r2SCAN+DMFT at 600 K with U = 6.1 eV and a fixed double counting, paramagnetic gives orthorhombic Fe4Si6Y3 in Cmmm (u: 6.1, double counting: fixed, bands: r2scan, kelvin: 600) a DMFT gap in the paramagnetic phase of 0.0 eV, a largest long-lived local moment of the paramagnet along a single axis from dynamical mean-field theory of 0.98 μ_B and a largest equal-time local moment along one axis in DMFT of 1.94 μ_B.